DFT results

| formula | symmetry | system | theory | remark | result |
|---|---|---|---|---|---|
| (112)[1-10] symmetric tilt grain boundary in C11b WSi2 | - | pulled along its normal at 0 K with the lateral lattice held, 42-site bicrystal 4.5 Å across at its narrowest with boundaries 14 Å apart | PBEsol | not checked against measurements | change in the ideal tensile strength from the perfect crystal's (that being pulled the same way in its smallest cell) -25.2 % |
| zinc-blende GaSb | - | H–H complex (H_i–H_i), charge 0, C1 but nearly Cs symmetry, local vibrational mode: the 2nd highest of 4, mainly a rattling of the whole H2 molecule | r2SCAN | less sure, as it changed much with one k-point | harmonic wavenumber 608 cm-1; harmonic wavenumber (D in place of H at both of the defect's H) 432 cm-1 |
| bare GaAs(001)-β2(2×4) | - | neutral Ge atom on Ga's site, 2.55 nm² cell | r2SCAN+rVV10 | this method missed its lab check | segregation energy from the sixth atomic layer to the second atomic layer (a threefold site) (negative if favourable) -0.67 eV |
| cubic ordered Mg0.25Zn0.75Se | #215 | C atom occupying a Se lattice site (CSe), an ordered alloy | r2SCAN with HSE06 band edges | such peaks were too low in GaN | emission peak if radiative (hole capture at charge -2) 1.51 eV |